DFT results

LaAgTiO4 (P4/nmm) by r²SCAN -> nearest neighbours (Ti–O) 1.77 Å, nearest neighbours (Ag–O) 2.32 Å, nearest neighbours (La–O) 2.39 Å
Y2MnGa8 intermetallic (No. 123) by r²SCAN -> nearest neighbours (Mn–Ga) 2.52 Å, nearest neighbours (Ga–Ga) 2.66 Å, nearest neighbours (Y–Ga) 3.00 Å
La2NiRh2 (Immm) by r²SCAN -> nearest neighbours (Ni–Rh) 2.56 Å, nearest neighbours (La–Rh) 2.89 Å
CoPtZn6 (Fmmm) by r²SCAN -> nearest neighbours (Co–Zn) 2.61 Å, nearest neighbours (Pt–Zn) 2.61 Å, nearest neighbours (Zn–Zn) 2.65 Å
Na2Mg(SO3)2·2H2O (No. 2) by r2SCAN+rVV10 -> nearest neighbours (H–O) 0.99 Å, nearest neighbours (S–O) 1.54 Å, nearest neighbours (Mg–O) 2.06 Å, nearest neighbours (Na–O) 2.34 Å
Cs5SrBr6 (C2/m) by r2SCAN+rVV10 -> nearest neighbours (Sr–Br) 3.10 Å, nearest neighbours (Cs–Br) 3.59 Å
Sc8CAs3S3 (No. 166) by r²SCAN -> nearest neighbours (Sc–C) 2.34 Å, nearest neighbours (Sc–S) 2.63 Å, nearest neighbours (Sc–As) 2.64 Å
BaUTeO6 (No. 163) by r²SCAN -> nearest neighbours (U–O) 2.10 Å, nearest neighbours (Te–O) 2.16 Å, nearest neighbours (Ba–O) 2.73 Å
LiMgHgBi (F-43m) by r²SCAN -> nearest neighbours (Li–Bi) 3.10 Å, nearest neighbours (Li–Hg) 3.10 Å, nearest neighbours (Mg–Hg) 3.10 Å
Ca3Rh3Zn8 (Immm) by r²SCAN -> nearest neighbours (Rh–Zn) 2.51 Å, nearest neighbours (Ca–Rh) 2.97 Å, nearest neighbours (Ca–Zn) 3.02 Å
V4Cr3Ru intermetallic (No. 47) by r²SCAN -> nearest neighbours (V–Cr) 2.52 Å, nearest neighbours (V–Ru) 2.57 Å
TiIrCuSn intermetallic (No. 216) by r²SCAN -> nearest neighbours (Ir–Sn) 2.72 Å, nearest neighbours (Ti–Cu) 2.72 Å, nearest neighbours (Ti–Ir) 2.72 Å
CsNb2PS10 (No. 7) by r2SCAN+rVV10 -> nearest neighbours (P–S) 1.97 Å, nearest neighbours (S–S) 2.03 Å, nearest neighbours (Nb–S) 2.47 Å, nearest neighbours (Cs–S) 3.48 Å
ZnCl2·3H2O (No. 2) by r2SCAN+rVV10 -> nearest neighbours (O–H) 0.97 Å, nearest neighbours (Zn–O) 2.04 Å, nearest neighbours (H–Cl) 2.21 Å, nearest neighbours (Zn–Cl) 2.24 Å
Ti2Pd5Cu intermetallic (No. 139) by r²SCAN -> nearest neighbours (Pd–Cu) 2.72 Å, nearest neighbours (Pd–Pd) 2.72 Å, nearest neighbours (Ti–Pd) 2.72 Å
As2P (Cm) by r2SCAN+rVV10 -> nearest neighbours (As–P) 2.36 Å, nearest neighbours (As–As) 2.45 Å
sodium copper chromium chloride (NaCuCrCl6) (No. 5) by r2SCAN+U -> nearest neighbours (Cr–Cl) 2.31 Å, nearest neighbours (Cu–Cl) 2.32 Å, nearest neighbours (Na–Cl) 2.76 Å
LaAcCr2O8 (I-4m2) by r2SCAN+U -> nearest neighbours (Cr–O) 1.70 Å, nearest neighbours (La–O) 2.51 Å, nearest neighbours (Ac–O) 2.54 Å
LaCu4In8 intermetallic (No. 139) by r²SCAN -> nearest neighbours (Cu–In) 2.81 Å, nearest neighbours (La–In) 3.28 Å
HoAu3 intermetallic (No. 59) by r²SCAN -> nearest neighbours (Au–Au) 2.93 Å, nearest neighbours (Ho–Au) 2.97 Å
Sr4Cu3Zn (Pmm2) by r²SCAN -> nearest neighbours (Cu–Cu) 2.49 Å, nearest neighbours (Cu–Zn) 2.53 Å, nearest neighbours (Sr–Cu) 3.13 Å, nearest neighbours (Sr–Zn) 3.22 Å
palladium bismuth antimonide (Pd9Bi2Sb) (No. 123) by r²SCAN -> nearest neighbours (Pd–Pd) 2.82 Å, nearest neighbours (Pd–Sb) 2.82 Å, nearest neighbours (Pd–Bi) 2.89 Å
Cs2PtO2 (I4/mmm) by r2SCAN+rVV10 -> nearest neighbours (Pt–O) 1.84 Å, nearest neighbours (Cs–O) 3.02 Å
La5Al3 intermetallic (No. 140) by r²SCAN -> nearest neighbours (Al–Al) 2.99 Å, nearest neighbours (La–La) 2.99 Å, nearest neighbours (La–Al) 3.25 Å
Tl2CeNpO6 (Fm-3m) by r²SCAN -> nearest neighbours (Np–O) 2.07 Å, nearest neighbours (Ce–O) 2.26 Å, nearest neighbours (Tl–O) 3.06 Å
Rb3Au2TlBi2 intermetallic (No. 6) by r2SCAN+rVV10 -> nearest neighbours (Au–Bi) 2.73 Å, nearest neighbours (Au–Tl) 3.13 Å, nearest neighbours (Rb–Au) 3.46 Å, nearest neighbours (Rb–Bi) 3.63 Å
rubidium gold tin sulfide (Rb2Au2SnS4) (No. 2) by r2SCAN+rVV10 -> nearest neighbours (Au–S) 2.30 Å, nearest neighbours (Sn–S) 2.40 Å, nearest neighbours (Rb–S) 3.31 Å
Ba2Sr2Cu3CoO12 (No. 6) by r²SCAN -> nearest neighbours (Co–O) 1.84 Å, nearest neighbours (Cu–O) 1.93 Å, nearest neighbours (Sr–O) 2.64 Å, nearest neighbours (Ba–O) 2.72 Å
tin fluoride (SnF3) (No. 15) by r²SCAN -> nearest neighbours (Sn–F) 1.94 Å
MnIr2 (Pnma) by r²SCAN -> nearest neighbours (Ir–Ir) 2.66 Å, nearest neighbours (Mn–Ir) 2.66 Å
hafnium nickel silicide (Hf2NiSi2) (No. 12) by r²SCAN -> nearest neighbours (Ni–Si) 2.25 Å, nearest neighbours (Hf–Si) 2.68 Å
lithium chromium tin fluoride (Li2CrSnF6) (No. 1) by r2SCAN+U -> nearest neighbours (Li–F) 1.87 Å, nearest neighbours (Cr–F) 1.97 Å, nearest neighbours (Sn–F) 2.11 Å